Calculated properties

[HSE06@PBE] SnGe2SeTe2 (space group Cm), (010) surface, 8.5 Å film: electron affinity = 3.8 eV